compound & case & functional & remark & q_O (IAO, ground state) [e] \\
\hline
orthorhombic HfO2(100) on amorphous SiO2 & O atom (bonded to 2 Si at 1.60 to 1.63 Å with an angle of 138°; 2.0 Å into the amorphous SiO2 from the interface) in a stack & DFT-HSE06 & one small model of the interface & -0.93 \\
SiO$_{2}$/Si(001) & O atom (bonded to 2 Si at 1.63 Å with an angle of 127°; 2.7 Å from the defect's centre; 2.9 Å into the amorphous SiO2 from the interface) at a Si dangling bond (backed by three Si, a model of the Pb1 centre) with added OH (charge 0; 0.5 Å into the amorphous SiO2 from the interface) in a stack & DFT-HSE06 & one small model of the interface & -0.92 \\
HfO$_{2}$/SiO$_{2}$/Si(110) & added O atom (bonded to 3 Hf at 2.02 to 2.24 Å; 0.8 Å into the amorphous HfO2 from the SiO2/HfO2 interface nearest the channel's lower face) at interstitial O (charge -2; 0.8 Å into the amorphous HfO2 from the SiO2/HfO2 interface nearest the channel's lower face) in a stack & DFT-HSE06 & one small model of the interface; includes a wider rearrangement of the stack & -0.81 \\
amorphous HfO2 on amorphous Al2O3 & O atom (bonded to 3 Hf at 2.03 to 2.19 Å; 4.9 Å from the defect's centre; 4.1 Å into the amorphous HfO2 from the interface) at an O vacancy (charge 0; 0.3 Å into the amorphous Al2O3 from the interface) in a stack & DFT-HSE06 & one small model of the interface & -0.76 \\
Si$_{4}$O$_{5}$N$_{2}$/Si(001) & O atom (bonded to 3 Si at 1.74 to 1.80 Å; 0.1 Å from the defect's centre; 3.0 Å into the amorphous Si4O5N2 from the interface) at an N vacancy (charge +1; 3.0 Å into the amorphous Si4O5N2 from the interface) in a stack & DFT-HSE06 & one small model of the interface; atoms move off their sites & -0.83 \\
amorphous SiO2 on amorphous InGaZnO4 (model 2) & O atom (bonded to 1 Zn at 1.86 Å and 2 Ga at 1.87 to 1.89 Å; 1.8 Å into the amorphous InGaZnO4 from the interface) in a stack & DFT-HSE06 & one small model of the interface & -0.95 \\
atomistic model 2 of SiO$_{2}$ on the basal planes of 4H-SiC & O atom (bonded to 2 Si at 1.61 Å with an angle of 138°; 5.4 Å into the amorphous SiO2 from the interface at the C face (000-1) of 4H-SiC) in a stack & DFT-HSE06 & one small model of the interface & -0.92 \\
a-HfO$_{2}$/a-In$_{2}$O$_{3}$ stack & O atom (bonded to 2 In at 2.08 to 2.14 Å and 2 Hf at 2.21 to 2.33 Å; 1.0 Å into the amorphous HfO2 from the interface) in a stack & DFT-HSE06 & one small model of the interface & -0.80 \\
a-HfO$_{2}$/a-In$_{3}$GaZn$_{2}$O$_{8}$ stack & O atom (bonded to 3 Hf at 1.99 to 2.61 Å and 1 Ag at 2.35 Å; bonded to the added Ag; 1.2 Å into the amorphous HfO2 from the interface) at interstitial Ag (charge +1; 0.5 Å into the amorphous In3GaZn2O8 from the interface) in a stack & DFT-HSE06 & one small model of the interface; includes a wider rearrangement of the stack; atoms move off their sites & -0.83 \\
Al2O3 on Ga-terminated GaAs(001) & O atom (bonded to 1 Al at 1.74 Å and 2 Ga at 1.94 to 1.96 Å; at the interface) in a stack & DFT-HSE06 & one small model of the interface & -0.81 \\
Al$_{2}$O$_{3}$ on the As-terminated In$_{0.5}$Ga$_{0.5}$As(001) surface & O atom (bonded to 4 Al at 1.84 to 2.19 Å; 1.8 Å into the amorphous Al2O3 from the interface) in a stack & DFT-HSE06 & one small model of the interface; the alloy is an ordered stand-in & -0.86 \\
a-ZrO$_{2}$/a-Al$_{2}$O$_{3}$ stack & O atom (bonded to 2 Al at 1.82 to 1.84 Å and 1 Zr at 2.12 Å; 0.6 Å into the amorphous ZrO2 from the interface) in a stack & DFT-HSE06 & one small model of the interface & -0.87 \\
HfO2/SiO2 on Si0.75Ge0.25(001) strained to Si & O atom (bonded to 2 Si at 1.61 to 1.65 Å with an angle of 148°; 2.2 Å from the defect's centre; 1.1 Å into the amorphous SiO2 from the Si0.75Ge0.25/SiO2 interface at the channel's upper face) at an O vacancy (charge 0; at the Si0.75Ge0.25/SiO2 interface at the channel's upper face) in a stack & DFT-HSE06 & one small model of the interface; the alloy is an ordered stand-in & -0.90 \\
a-HfO$_{2}$/a-InGaZnO$_{4}$ stack & O atom (bonded to 3 Hf at 1.97 to 2.26 Å; 5.7 Å into the amorphous HfO2 from the interface) in a stack & DFT-HSE06 & one small model of the interface & -0.77 \\
a-Al$_{2}$O$_{3}$/a-InGaZn$_{4}$O$_{7}$ stack & O atom (bonded to 1 H at 0.98 Å, 1 Al at 1.92 Å and 1 Zn at 2.07 Å; bonded to the added H; 0.1 Å into the amorphous InGaZn4O7 from the interface) at C on O's site with added H (charge +4; spin moment 1 μB; 1.6 Å into the amorphous InGaZn4O7 from the interface) in a stack & DFT-HSE06 & one small model of the interface; includes a wider rearrangement of the stack; a lower structure may be missing & -0.92 \\
non-crystalline Al$_{2}$O$_{3}$ on (001)-oriented SnO & O atom (bonded to 4 Sn at 2.18 to 2.24 Å; 7.6 Å into the SnO from the interface) in a stack & HSE06 on HSE06+D3(BJ) geometries & one small model of the interface & -0.84 \\
a-La$_{2}$O$_{3}$/a-SiO$_{2}$ stack & O atom (bonded to 1 Si at 1.57 Å and 1 La at 2.34 Å with an angle of 120°; 1.3 Å into the amorphous SiO2 from the interface) in a stack & DFT-HSE06 & one small model of the interface & -0.90 \\
orthorhombic Hf0.5Zr0.5O2(100) on amorphous SiO2 & O atom (bonded to 2 Hf at 2.06 to 2.11 Å and 1 Zr at 2.14 Å; 2.7 Å from the defect's centre; 5.7 Å into the orthorhombic Hf0.5Zr0.5O2 from the interface) at an O vacancy (charge +1; spin moment 1 μB; 3.0 Å into the orthorhombic Hf0.5Zr0.5O2 from the interface) in a stack & DFT-HSE06 & one small model of the interface; the alloy is an ordered stand-in & -0.78 \\
Hf0.5Zr0.5O2/SiO2 on Si(001) & O atom (bonded to 1 Zr at 2.01 Å and 2 Hf at 2.05 to 2.21 Å; 4.6 Å into the amorphous Hf0.5Zr0.5O2 from the SiO2/Hf0.5Zr0.5O2 interface nearest the channel's upper face) in a stack & DFT-HSE06 & one small model of the interface & -0.75 \\
a-HfO$_{2}$/a-InGaZn$_{4}$O$_{7}$ stack & O atom (bonded to 1 H at 0.97 Å, 1 Zn at 1.99 Å and 2 Hf at 2.23 to 2.75 Å; bonded to the added H; 0.1 Å into the amorphous InGaZn4O7 from the interface) at an O vacancy with added 2 H (charge +2; 0.1 Å into the amorphous InGaZn4O7 from the interface) in a stack & DFT-HSE06 & one small model of the interface; includes a wider rearrangement of the stack & -0.94 \\
amorphous Al2O3 on amorphous In3GaZn2O8 & O atom (bonded to 3 Al at 1.77 to 1.97 Å; 2.8 Å from the defect's centre; 2.6 Å into the amorphous Al2O3 from the interface) at an O vacancy (charge 0; 4.2 Å into the amorphous Al2O3 from the interface) in a stack & DFT-HSE06 & one small model of the interface & -0.90 \\
ZrO$_{2}$/SiO$_{2}$/Si(001) & O atom (bonded to 1 Si at 1.60 Å and 2 Zr at 2.09 to 2.25 Å; 0.2 Å into the amorphous ZrO2 from the SiO2/ZrO2 interface nearest the channel's lower face) in a stack & DFT-HSE06 & one small model of the interface & -0.88 \\
a-Al$_{2}$O$_{3}$/a-SiO$_{2}$ stack & O atom (bonded to 2 Al at 1.74 to 1.75 Å with an angle of 107°; 3.7 Å from the defect's centre; 5.4 Å into the amorphous Al2O3 from the interface) at interstitial H (charge -1; 5.4 Å into the amorphous Al2O3 from the interface) in a stack & DFT-HSE06 & one small model of the interface; includes a wider rearrangement of the stack; atoms move off their sites & -0.92 \\